DFT results

At the LDA level, Pb4SSe2Te (R3m) (+0.5% biaxial strain in the (0001) plane) shows a theoretical direct band gap of 0.435 eV.